{"formula": "beta-Ga2O3", "case": "Br_{O} defect, threefold (two octahedral Ga neighbors) O site, charge +1, no free-carrier scattering, 1e20 defects/cm³, 300 K, relaxation-time approximation", "xc": "PBEsol (partly with r2SCAN force constants) + T-matrix and Boltzmann transport", "remark": "the same calculation in r2SCAN missed its lab check on dopants that give free carriers; the defect's scattering is probably a little low", "frequency below which phonons carry 50% of the heat [THz]": 2.0, "cutoff phonon mean free path for 50% accumulation of κ_lat [nm]": 69}
{"formula": "BN", "sg": "F-43m", "case": "H on N's site, neutral, H relaxed off the site, 1e20 defects/cm³, 300 K, relaxation-time approximation", "xc": "HSE06 (partly with r2SCAN force constants) + T-matrix and Boltzmann transport", "remark": "the same calculation in r2SCAN missed its lab check; from a small supercell, whose images affect the defect strongly; rough, as a distortion around the defect is nearly unstable", "frequency below which phonons carry 50% of the heat [THz]": 5.8, "cutoff phonon mean free path for 50% accumulation of κ_lat [nm]": 410}
{"formula": "zinc telluride ZnTe", "sg": "F-43m, #216", "case": "Sn_{Zn} defect, neutral, Sn relaxed off the site, like an interstitial beside a vacancy, 1e20 defects/cm³, 300 K, relaxation-time approximation", "xc": "HSE06 (partly with r2SCAN force constants) + T-matrix and Boltzmann transport", "remark": "the same calculation in r2SCAN missed its lab check", "frequency below which phonons carry 50% of the heat [THz]": 0.86, "cutoff phonon mean free path for 50% accumulation of κ_lat [nm]": 220}
{"formula": "zincblende InP", "sg": "F-43m, #216", "case": "Cr_{In} defect, neutral, 3 unpaired electrons, 1e20 defects/cm³, 300 K, relaxation-time approximation", "xc": "r2SCAN + T-matrix and Boltzmann transport", "remark": "this method missed its lab check; leaves out scattering by the defect's spin or reorientation; rough, as its electronic state depends on the k-points", "frequency below which phonons carry 50% of the heat [THz]": 1.8, "cutoff phonon mean free path for 50% accumulation of κ_lat [nm]": 58}
{"formula": "ZB GaAs", "case": "Ti_{Ga} defect, neutral, 1 unpaired electron, 1e20 defects/cm³, 300 K, relaxation-time approximation", "xc": "r2SCAN + T-matrix and Boltzmann transport", "remark": "this method missed its lab check; leaves out scattering by the defect's spin or reorientation", "frequency below which phonons carry 50% of the heat [THz]": 1.7, "cutoff phonon mean free path for 50% accumulation of κ_lat [nm]": 110}
{"formula": "zincblende GaSb", "sg": "F-43m, #216", "case": "O_{Sb} defect, charge -1, O relaxed off the site, no free-carrier scattering, 1e20 defects/cm³, 300 K, relaxation-time approximation", "xc": "PBEsol (partly with r2SCAN force constants) + T-matrix and Boltzmann transport", "remark": "the same calculation in r2SCAN missed its lab check on dopants that give free carriers; the defect's scattering is probably a little low; from a small supercell, whose images affect the defect strongly; the host's gap nearly or wholly closes in this functional; sensitive to a small gap between the defect's levels", "frequency below which phonons carry 50% of the heat [THz]": 0.75, "cutoff phonon mean free path for 50% accumulation of κ_lat [nm]": 230}
{"formula": "zincblende ZnSe", "sg": "F-43m, #216", "case": "Al_{Zn} defect, charge +1, no free-carrier scattering, 1e20 defects/cm³, 300 K, relaxation-time approximation", "xc": "PBEsol (partly with r2SCAN force constants) + T-matrix and Boltzmann transport", "remark": "the same calculation in r2SCAN missed its lab check on dopants that give free carriers; the defect's scattering is probably a little low", "frequency below which phonons carry 50% of the heat [THz]": 1.2, "cutoff phonon mean free path for 50% accumulation of κ_lat [nm]": 200}
{"formula": "β-Si3N4", "sg": "P63/m", "case": "interstitial P, charge +2, 1 unpaired electron, no free-carrier scattering, 1e20 defects/cm³, 300 K, relaxation-time approximation", "xc": "HSE06 (partly with r2SCAN force constants) + T-matrix and Boltzmann transport", "remark": "the same calculation in r2SCAN missed its lab check on dopants that give free carriers; the defect's scattering is probably a little low; leaves out scattering by the defect's spin or reorientation; this method makes the pure crystal's conductivity far too high", "frequency below which phonons carry 50% of the heat [THz]": 3.5, "cutoff phonon mean free path for 50% accumulation of κ_lat [nm]": 260}
{"formula": "rutile SnO2", "case": "Mn_{Sn} defect, neutral, 3 unpaired electrons, 1e20 defects/cm³, 300 K, relaxation-time approximation", "xc": "HSE06 (partly with r2SCAN force constants) + T-matrix and Boltzmann transport", "remark": "the same calculation in r2SCAN missed its lab check; leaves out scattering by the defect's spin or reorientation", "frequency below which phonons carry 50% of the heat [THz]": 2.8, "cutoff phonon mean free path for 50% accumulation of κ_lat [nm]": 87}
{"formula": "cubic BAs", "case": "Cl_{i} defect, charge +1, no free-carrier scattering, 1e20 defects/cm³, 300 K, relaxation-time approximation", "xc": "HSE06 (partly with r2SCAN force constants) + T-matrix and Boltzmann transport", "remark": "the same calculation in r2SCAN missed its lab check on dopants that give free carriers; from a small supercell, whose images affect the defect strongly; rough, as an atom is too loosely held to be harmonic", "frequency below which phonons carry 50% of the heat [THz]": 3.1, "cutoff phonon mean free path for 50% accumulation of κ_lat [nm]": 320}
{"formula": "diamond cubic Si", "sg": "Fd-3m, #227", "case": "B_{i} defect, charge -1, no free-carrier scattering, 1e20 defects/cm³, 300 K, relaxation-time approximation", "xc": "r2SCAN + T-matrix and Boltzmann transport", "remark": "this method missed its lab check on dopants that give free carriers; rough, as its electronic state depends on the k-points", "frequency below which phonons carry 50% of the heat [THz]": 1.5, "cutoff phonon mean free path for 50% accumulation of κ_lat [nm]": 1700}
{"formula": "3C-SiC", "sg": "F-43m, #216", "case": "Au_{C} defect, charge +1, no free-carrier scattering, 1e20 defects/cm³, 300 K, relaxation-time approximation", "xc": "HSE06 (partly with r2SCAN force constants) + T-matrix and Boltzmann transport", "remark": "the same calculation in r2SCAN missed its lab check on dopants that give free carriers; the defect's scattering is probably a little low; rough, as its electronic state depends on the k-points; the force constants are rough", "frequency below which phonons carry 50% of the heat [THz]": 5.5, "cutoff phonon mean free path for 50% accumulation of κ_lat [nm]": 110}
{"formula": "diamond-cubic Ge", "sg": "Fd-3m, #227", "case": "Mn_{Ge} defect, neutral, 3 unpaired electrons, 1e20 defects/cm³, 300 K, relaxation-time approximation", "xc": "HSE06 (partly with r2SCAN force constants) + T-matrix and Boltzmann transport", "remark": "the same calculation in r2SCAN missed its lab check; leaves out scattering by the defect's spin or reorientation; from a small supercell, whose images affect the defect strongly", "frequency below which phonons carry 50% of the heat [THz]": 0.99, "cutoff phonon mean free path for 50% accumulation of κ_lat [nm]": 400}
{"formula": "C", "sg": "Fd-3m", "case": "Ba on C's site, charge -2, no free-carrier scattering, 1e20 defects/cm³, 300 K, relaxation-time approximation", "xc": "PBEsol (partly with r2SCAN force constants) + T-matrix and Boltzmann transport", "remark": "the same calculation in r2SCAN missed its lab check on dopants that give free carriers; from a small supercell, whose images affect the defect strongly", "frequency below which phonons carry 50% of the heat [THz]": 11, "cutoff phonon mean free path for 50% accumulation of κ_lat [nm]": 140}